Computed values

Formula, Symmetry, System, Theory, Remark, Result, expt.
La5IrAu2, Pbam, -, DFT (r2SCAN), -, EFG Vzz (Ir) -9.32 ×10²¹ V/m²; Ir-site field-gradient asymmetry parameter 0.17; absolute value of eQV_zz/h at the iridium nucleus 184 MHz; Ir NQR frequency ν_NQR (highest line) 92.4 MHz; EFG Vzz (Au) -27.8 ×10²¹ V/m²; Au-site field-gradient asymmetry parameter 0.38, -
HfCo6P4, P-6m2, -, r²SCAN + spin-orbit coupling, -, MAE/V -0.083 MJ/m³; magnetic anisotropy ΔE -0.011 meV per magnetic atom, -
MoPt12Ga3, P4/mmm, -, r²SCAN + spin-orbit coupling, -, Mo orbital magnetic moment (spin quantization axis along c) 0.038 μB; orbital magnetic moment of molybdenum with spins along the a axis 0.028 μB, -
Fm-3m sodium selenide (111) covered by R-3m bismuth telluride (0001), -, -, r²SCAN+rVV10 with HSE06 band edges, -, valence band offset of Bi2Te3 with respect to Na2Se -0.17 eV; conduction band offset of Bi2Te3 with respect to Na2Se -3.03 eV, -
hexagonal GST, -, n-type conduction, r²SCAN + spin-orbit coupling, "The undoped crystal's own electrons and holes change the coefficient by 10 μV/K or more up to 10¹⁸ per cm³ at 300 K, up to 10¹⁹ at 600 K and up to 10²⁰ at 900 K, and the second set's often at heavier doping and lower temperature too. Those values, of which some even have their sign reversed, hang on the gap, and on giving electrons and holes the same relaxation time. r2SCAN usually makes a gap too narrow. HSE06 gives these bands a gap of 0.25 eV", Seebeck coefficient at 900 K and a carrier concentration of 1e+18 cm⁻³ 55 μV/K; Seebeck coefficient at 900 K and a carrier concentration of 1e+19 cm⁻³ 0 μV/K; Seebeck coefficient at 900 K and a carrier concentration of 1e+20 cm⁻³ -208 μV/K, -
Pb2PoS, R-3m, -, r²SCAN+rVV10, -, density of states at the Fermi energy including spin-orbit interaction 0.02 per eV per atom, -
CaPdAuSi2, I-4m2, -, DFT (r2SCAN), -, EFG Vzz (Au) 1.64 ×10²¹ V/m²; Au-site field-gradient asymmetry parameter 0.00; absolute value of eQV_zz/h at the gold nucleus 21.7 MHz; Au NQR frequency ν_NQR (highest line) 10.8 MHz, -
CuSb2Xe2F16, P21/c, -, r²SCAN+rVV10 shifted to the HSE06 gap, -, photon energy hν at the 1 per micron onset of direct absorption 4.27 eV; calculated optical absorption onset relative to Eg 0.08 eV; photon energy hν at the 10 per micron onset of direct absorption 6.96 eV, -
YPt5Al2, I4/mmm, "neutral Y vacancy, Y-rich", DFT (r2SCAN), ends as Al on Y's site beside a vacancy of Al, defect formation enthalpy ΔHf 4.46 eV, -
CaIrAlSi2, I-4m2, -, DFT (r2SCAN), -, absolute value of eQV_zz/h at the iridium nucleus 115 MHz; Ir NQR frequency ν_NQR (highest line) 57.4 MHz; Si-site field-gradient asymmetry parameter 0.56, -
Gd2YMg3RhIr2, Amm2, -, DFT (r2SCAN), -, EFG Vzz (Ir) 14.8 ×10²¹ V/m²; Ir-site field-gradient asymmetry parameter 0.19; absolute value of eQV_zz/h at the iridium nucleus 291 MHz; Ir NQR frequency ν_NQR (highest line) 146 MHz, -
Ge4SeS3, Pm, -, r²SCAN + spin-orbit coupling, "The undoped crystal's own electrons and holes change the coefficient by 10 μV/K or more up to 10¹⁹ per cm³ at 900 K, and the second set's often at heavier doping and lower temperature too. Those values hang on the gap, and on giving electrons and holes the same relaxation time. r2SCAN usually makes a gap too narrow. HSE06 gives these bands a gap of 1.05 eV", intrinsic Seebeck coefficient along the least conductive principal axis at 600 K 13 μV/K, -
IrPtZnGa, Pmmm, -, DFT (r2SCAN), -, EFG Vzz (Ir) 13.1 ×10²¹ V/m²; Ir-site field-gradient asymmetry parameter 0.80; absolute value of eQV_zz/h at the iridium nucleus 258 MHz; Ir NQR frequency ν_NQR (highest line) 142 MHz; EFG Vzz (Pt) 22.0 ×10²¹ V/m²; Pt-site field-gradient asymmetry parameter 0.42, -
Ba2IrO6, P63mc, -, DFT (r2SCAN), -, Curie temperature 120 K, -
Sr2YTaO6 (strontium yttrium tantalate), P21/c, point defect V_Y, r²SCAN with HSE06 band edges, -, N_unpaired (q = 0) 1; N_unpaired (q = -1) 0.00, -
weberite-type La3TaO7, -, -, GW (G₀W₀@r²SCAN), -, calculated lowest direct bandgap 5.54 eV; calculated band gap with SOC 5.42 eV; calculated lowest direct bandgap including spin-orbit interaction 5.49 eV, band gap 4.6 eV (orthorhombic weberite)
Sr2CrSbO6, I4/m, -, r²SCAN + spin-orbit coupling, -, MAE/V -0.019 MJ/m³; magnetic anisotropy ΔE -0.015 meV per magnetic atom, -
CaAu2Ga6, P4/mmm, 197Au Mössbauer spectrum, DFT (r2SCAN), -, nuclear quadrupole splitting of Au -2.56 mm/s; EFG Vzz (Au) -24.1 ×10²¹ V/m²; Au-site field-gradient asymmetry parameter 0.00, -
C4H4Li2O6 (lithium tartrate), Cc, at 300 K, r²SCAN+rVV10, -, percentage of the inverse lifetime of heat-carrying phonons due to four-phonon collisions 12; percentage contribution of tunneling to thermal conductivity 13, -
BaAgP, P63/mmc, -, GW (G₀W₀@r²SCAN), -, calculated bandgap 0.90 eV, -
ZrRhIrIn, I-4m2, -, DFT (r2SCAN), -, EFG Vzz (Ir) 4.68 ×10²¹ V/m²; Ir-site field-gradient asymmetry parameter 0.00; absolute value of eQV_zz/h at the iridium nucleus 92.3 MHz; Ir NQR frequency ν_NQR (highest line) 46.1 MHz, -
C3H4LiN7O, P-1, at 300 K, r²SCAN+rVV10, -, frequency at 50% cumulative lattice thermal conductivity 62 cm-1; frequency at 90% cumulative lattice thermal conductivity 129 cm-1, -
Rb2Cu2CrS4, P42/mcm, -, r²SCAN + spin-orbit coupling, -, MAE/V 0.13 MJ/m³; magnetic anisotropy ΔE 0.17 meV per magnetic atom, -
Ti2Fe2IrPtGa2, P-4m2, -, DFT (r2SCAN), -, EFG Vzz (Ir) -3.01 ×10²¹ V/m²; Ir-site field-gradient asymmetry parameter 0.13, -
CaNi5P2, Immm, -, DFT (r2SCAN), -, ħω of the lowest plasmon 17.82 eV, -
MnFeGe, P-3m1, -, r²SCAN + spin-orbit coupling, -, Fe orbital magnetic moment (spin quantization axis along c) 0.037 μB; orbital magnetic moment of iron with spins along the a axis 0.046 μB, -
Sr2RhIr, Cm, -, r²SCAN+rVV10, -, EFG Vzz (Ir) 15.1 ×10²¹ V/m²; Ir-site field-gradient asymmetry parameter 0.36; absolute value of eQV_zz/h at the iridium nucleus 299 MHz; Ir NQR frequency ν_NQR (highest line) 153 MHz, -
Ca3(BO3)As, P63/mmc, hole-type charge carriers, HSE06 + spin-orbit coupling, -, peak relaxation-time-normalized power factor at 900 K 53 ×10¹⁰ W/(m K² s), -
Y6Ir2AuTe3, C2/m, 197Au Mössbauer spectrum, r²SCAN+rVV10, -, nuclear quadrupole splitting of Au 2.37 mm/s; EFG Vzz (Au) 22.3 ×10²¹ V/m²; Au-site field-gradient asymmetry parameter 0.08, -
Ge2As2Se5, P-3m1, n-type conduction, r²SCAN + spin-orbit coupling, "The undoped crystal's own electrons and holes change the coefficient by 10 μV/K or more up to 10¹⁸ per cm³ at 600 K and up to 10¹⁹ at 900 K, and the second set's often at heavier doping and lower temperature too. Those values hang on the gap, and on giving electrons and holes the same relaxation time. r2SCAN usually makes a gap too narrow. HSE06 gives these bands a gap of 0.70 eV", peak relaxation-time-normalized power factor at 300 K 20 ×10¹⁰ W/(m K² s); peak relaxation-time-normalized power factor at 600 K 62 ×10¹⁰ W/(m K² s); peak relaxation-time-normalized power factor at 900 K 110 ×10¹⁰ W/(m K² s), -
Ag2Mn(BO3)2, R-3, -, r²SCAN + spin-orbit coupling, -, Mn orbital magnetic moment (spin quantization axis along c) -0.014 μB; m_orb(Mn) for M ∥ [1 −0.85 0] -0.015 μB, -
Ti2O(PO4)2, P-1, "point defect V_O, site 2i at 0.13 0.78 0.98", r²SCAN with HSE06 band edges, -, transition level ε(0/2+) measured from the VBM 2.92 eV; transition level ε(0/2+) measured down from the CBM 1.88 eV, -